First-principles data

Task: estimate the r2SCAN result for La6Zn2C [P2_1/c].
Answer: ΔEf -0.20 eV atom⁻¹